Computed values

With r²SCAN, we obtain for Ti2PtNiSi2 in Pmn21 a mean density of states in a window of roughly ±0.4 eV centred on EF of 0.425 states/eV per atom.